Simulation summary

Calculations on the barium–lithium complex ($\mathrm{Ba_{Hf}}$–$\mathrm{Li_{i}}$) in monoclinic HfO$_2$ (charge 0, spin 1/2, about C1 symmetry, nucleus: O with 1 Li at 1.96 Å, 2 Hf at 2.00 to 2.09 Å, 1 O at 2.06 Å and 1 Ba at 2.51 Å, 2.06 Å from the atom with the most spin) with hybrid DFT (HSE06) (remark: this charge is never the stable one) yield an isotropic ¹⁷O hyperfine coupling a of -69.7 MHz, an axial ¹⁷O hyperfine coupling b (A∥ = a + 2b) of -61.1 MHz, a quadrupole coupling eQVzz/h of ¹⁷O of -4.78 MHz, a field-gradient asymmetry η of 0.35, a net spin on the atom (in its Voronoi cell) of 0.358 electrons and a net s spin on the atom (in its PAW sphere) of 0.011 electrons.

With PBEsol on HSE06 geometries, we obtain for the nitrogen–yttrium complex (NO–YAl) in alpha-Al$_2$O$_3$ (charge 0, spin 1/2, about C1 symmetry, nucleus: O with 4 Al at 1.86 to 1.98 Å, 2.63 Å from the atom with the most spin) an isotropic ¹⁷O hyperfine coupling a of -10.1 MHz, an axial ¹⁷O hyperfine coupling b (A∥ = a + 2b) of -6.73 MHz, a quadrupole coupling eQVzz/h of ¹⁷O of 2.12 MHz and a net spin on the atom (in its Voronoi cell) of 0.040 electrons.

Calculations on the silicon–yttrium complex (SiZr–YZr) in monoclinic ZrO$_2$ (charge 0, spin 1/2, about C1 symmetry, nucleus: O with 3 Zr at 2.10 to 2.22 Å and 1 O at 2.18 Å, 2.18 Å from the atom with the most spin) with r²SCAN on HSE06 geometries (remark: a lower, rearranged state exists; in a test radical the isotropic part was over 25% off the all-electron value) yield an isotropic ¹⁷O hyperfine coupling a of -72.4 MHz and an axial ¹⁷O hyperfine coupling b (A∥ = a + 2b) of -56.6 MHz.